Simulation summary

According to r2SCAN+rVV10 with HSE06 band edges, Pm-3m LaZn(100) on I-42d CdSnP2(100) (remark: this method failed a lab check: a barrier's change between two metals on one substrate) has an n-type Schottky barrier height of 0.332 eV and a p-type Schottky barrier height of 0.867 eV.
According to r2SCAN+rVV10, the interface between rhodium(111) and lanthanum oxybromide (001) (remark: this method failed a lab check: a work of adhesion's change between two substrates) has an ideal work of separation (W_sep) of 0.590 J/m2, a work of adhesion (limited to the metal's work of cohesion) of 0.585 J/m2 and a wetting angle of 141 °.
At the r2SCAN+rVV10 level, actinium(111) deposited on aluminum fluoride (011̄2), fit 3 shows a shortest interatomic distance across the interface of 2.56 Å and an interface dipole Δ of -2.59 eV.
According to r2SCAN+rVV10, magnesium diboride (101̄1) deposited on Sr₂Nb₅O₉(001) has a separation work of 1.47 J/m2, a shortest interatomic distance across the interface of 1.56 Å and a work function of MgB₂ minus that of Sr₂Nb₅O₉ of 0.633 eV.
At the HSE06 with r2SCAN's spin-orbit shift level, monolayer CdPSe₃ stacked on monolayer Bi₂Te₂Se shows a calculated E_g(CdPSe₃) of 2.37 eV.
At the r2SCAN+rVV10 level, Ca₃SnO(100) deposited on barium nickelate (112̄0) shows a separation work of 1.53 J/m2, a shortest interatomic distance across the interface of 2.30 Å and an interface dipole Δ of -2.32 eV.
According to r2SCAN+rVV10 with HSE06 band edges, Fm-3m ZrO2(110) on Pbcn BiVO4(010) has a VBO (ZrO₂ relative to BiVO₄) of 0.464 eV and a CBO (ZrO₂ relative to BiVO₄) of 1.91 eV.
According to r2SCAN+rVV10, tetragonal molybdenum dioxide (100) deposited on arsenic telluride (100) has a shortest interatomic distance across the interface of 3.09 Å and an interface dipole Δ of 1.50 eV.